Simulation summary

| Compound | Space group | Case | Theory | Remark | Result |
|---|---|---|---|---|---|
| reaction W((CH3)3CN)(N(CH3)2)* → W(N(CH3)2)* + (CH3)3CN* on Si-terminated tetragonal WSi2(112) | - | - | optB88-vdW//rev-vdW-DF2 | the same calculation in rev-vdW-DF2 missed its lab check | activation barrier from the adsorbed reactant 1.62 eV |
| first transition state in the aqueous cleavage of the Si-O bond of Si(OH)2F-OSiH3 (a cluster model of SiO2) by HF2⁻ with NH4⁺ | - | 3 further explicit waters, etchant at 1 mol/L, its parts already together, associative path; at this point: Si-F forms and H transfer | B3LYP-D4/C-PCM | - | Si-O distance (bond to the leaving group) 1.628 Å; magnitude of the imaginary frequency 166 cm-1; Si-F distance (forming bond) 2.172 Å; angle between the forming bond and the bond to the leaving group 83 degrees |
| near-surface H out-diffusion in Ru(0001) | - | the most weakly bound atom of an adsorbed layer of 15.7 H atoms/nm² (9 per cell), with the others left on the surface, from its most stable site up to 2.15 Å deep to that on the surface, no tunneling | r2SCAN+rVV10 + harmonic transition-state theory on rescaled rev-vdW-DF2 geometries and vibrations | not checked against measurements | log10 of the rate constant in s⁻¹ (200 °C) 12.0; log10 of the rate constant in s⁻¹ (300 °C) 12.2; log10 of the rate constant in s⁻¹ (400 °C) 12.3 |
| H2O2 adsorbed on hydroxylated α-Al2O3(0001), with 15.3 bridging OH per nm² | - | coverage 0.73 per nm², intact | r2SCAN+rVV10 | not checked against measurements | adsorption energy (negative if bound) -0.81 eV |
| bond-breaking step that turns adsorbed AlHF into adsorbed AlH plus fluorine adatom on Al/Rh-terminated RhAl(110) | - | - | harmonic transition-state theory on optB88-vdW//rev-vdW-DF2 | the same calculation in rev-vdW-DF2 missed its lab check on barriers | log10 of the backward rate constant in s⁻¹ (300 °C, per site at unit coverages) 11.4 |
| amorphous indium zinc oxide with an atomic In:Zn ratio of 1:3 | - | H on metal at interstitial H (charge -1) | HSE06 on r2SCAN geometries | such values missed their lab check, which had only other elements; a learned potential made the glass; some sites include a lasting rearrangement of the glass; most sites probably have a lower form | size of the quadrupole coupling C_Q of ²H (mean over 16 sites) 0.053 MHz; size of the quadrupole coupling C_Q of ²H (lowest of 16 sites) 0.027 MHz; size of the quadrupole coupling C_Q of ²H (highest of 16 sites) 0.078 MHz; scatter (1σ) of the size of the quadrupole coupling C_Q of ²H (over 16 sites) 0.013 MHz |
| (Zn, Si)-codoped w-AlN with Zn on 8.33% and Si on 8.33% of cation sites | - | (0001) film at 0% biaxial strain, one quasi-random Al40Zn4Si4N48 cell | GGA-PBEsol | not checked against measurements | lattice constant a 3.109 Å; lattice constant c 4.997 Å |
| Mo substituting for Si at the metastable form of the coincidence interface of tetragonal MoSi2(110) with O-terminated α-quartz SiO2(0001) | - | substituting for Si 1.8 Å from the interface plane, one antisite atom per 1.59 nm², matched at 9:7 surface cells, rotated by 19°, SiO2 strained by 4.4% and 4% | r²SCAN | not checked against measurements; an idealized interface, with no sites tried inside the SiO2; the partner has distorted; the clean interface may be only metastable; the host has moments that may be an artifact | segregation energy from a substitutional site in bulk MoSi2 (negative if bound) -2.57 eV |
| porous organosilicate glass (SiCOH) with two methyl groups to three Si (modelled as Si27C18O45H54) | - | one CO molecule, at one cell's lowest site, centred 3.28 Å from the nearest atom of the undisturbed glass, closest contact C to H 3.03 Å | r2SCAN+rVV10 | not checked against measurements; the glass is a bond-switching model | solution energy (from the free gas, negative if bound) -0.23 eV; zero-point correction to the solution energy 0.02 eV |
| melt-quenched amorphous InGaZnO<sub>4</sub> (quench rate 3 K/ps) | - | In atom (bonded to 6 O; 3.40 Å from the defect) at an O vacancy holding one H (charge +1; as H on metal; the missing O was bonded to 2 Ga and 1 Zn; nearest metals Ga at 1.8 Å, Ga at 2.0 Å, Zn at 2.7 Å, Zn at 2.9 Å and Zn at 3.2 Å) | r²SCAN | not checked against measurements; a learned potential made the glass; without the cell's charged background, about 0.2 eV higher per unit of positive charge; with the core hole its sign may differ | initial-state In 1s binding-energy shift (relative to its element's mean in the defect-free film) -0.13 eV; initial-state In 1s binding-energy shift (relative to the same atom without the defect) 0.03 eV |
| aluminium nitride | - | oxygen interstitial, charge 0, Cs symmetry | RPBE at r2SCAN's lattice | - | bond length O-N (at the defect) 1.479 Å |
| cubic aluminium | Fm-3m | boron interstitial, most stable site, B next to 6 Al, B taken from α-rhombohedral B | r²SCAN | this method missed its lab check on heats of solution | solution energy (without zero-point energy) 1.53 eV |